compound	space group	case	method	remark	result
Ge4SSe3	-	I substituting for S in a sheet, 1 in 4	PBE	doubtful: the moment doesn't fit the electron count, so bands are partly filled on this k-mesh	total spin moment per cell 0.500 μ_B; maximum local spin moment 0.072 μ_B
SrSnP	P4/nmm	-	MACE-MPA-0 (machine-learned potential)	-	atomic volume 29 Å^3/atom